{"formula": "4H-silicon carbide", "case": "arsenic interstitial (Asᵢ), 4H, charge state 0, 1 unpaired electron(s)", "xc": "HSE06", "remark": "from a small supercell, whose images affect the defect strongly", "d(As–Si) for the 3 closest Si atoms [Å]": 2.18, "k_stretch(As–Si) for the 3 nearest Si atoms [eV/Å²]": 16.1, "separation between arsenic and its 4th closest neighboring silicon atom [Å]": 2.21, "spring constant along the line from arsenic to the 4th closest silicon atom [eV/Å²]": 14.8}